Calculations on In2GaAlN4 (space group I-4) with PBEsol yield a lowest Γ-point phonon frequency excluding acoustic modes (imaginary reported as negative) of 142.0 cm^-1.

With MACE-MPA-0 (machine-learned potential), we obtain for orthorhombic ordered HfSn0.5Si0.5O4 (space group Cmm2) a lowest Γ-point phonon frequency excluding acoustic modes (imaginary reported as negative) of 99.76 cm^-1.

Calculations on cubic Ga3Li (space group Pm-3m) (-1.6% biaxial strain in the (111) plane) with LDA yield a lowest Γ-point phonon frequency excluding acoustic modes (imaginary reported as negative) of 95.08 cm^-1.

Calculations on rhombohedral PbCdSeTe (space group R3m) (-1.6% uniaxial strain along [0001]) with r2SCAN yield a lowest Γ-point phonon frequency excluding acoustic modes (imaginary reported as negative) of 49.74 cm^-1.

Calculations on 2H-SnS2 (space group P-3m1) (-0.5% biaxial strain in the (0001) plane) with vdW-DF-cx yield a lowest Γ-point phonon frequency excluding acoustic modes (imaginary reported as negative) of 201.8 cm^-1.

With PBE, we obtain for L12 La3In (space group Pm-3m) (+2% biaxial strain in the (110) plane, other dimensions held) a lowest Γ-point phonon frequency excluding acoustic modes (imaginary reported as negative) of 39.68 cm^-1.

With PBEsol, we obtain for Ba2HfTiO6 (space group Fm-3m) a lowest Γ-point phonon frequency excluding acoustic modes (imaginary reported as negative) of 122.7 cm^-1, a one-third of the trace of the high-frequency dielectric tensor of 5.566, a static refractive index n(0) averaged over directions of 2.359 and a Δn (n_e − n_o) of 0.000.

Calculations on Ti3NbN4 (space group P4/mmm) with SevenNet-l3i5 (machine-learned potential) yield a lowest Γ-point phonon frequency excluding acoustic modes (imaginary reported as negative) of 110.7 cm^-1.